First-principles data

A neutral manganese-site vacancy in a sheet of AsMnSe$_{4}$ (supercell of 36 atoms) was studied in HSE06, where its work function φ equals 5.8 eV.
a (11$\bar{2}$0)-oriented Au$_{2}$Sb surface (space group #194) (film thickness 10.4 Å) was studied in HSE12s, where its work function φ equals 4.8 eV.
a (110)-oriented Co$_{4}$MnPd surface (space group #10) (film thickness 8.9 Å) was studied in HSE06, where its work function φ equals 4.3 eV.
a (100)-oriented U$_{2}$W surface (space group #139) (film thickness 8.5 Å) was studied in HSE12s, where its work function φ equals 3.2 eV.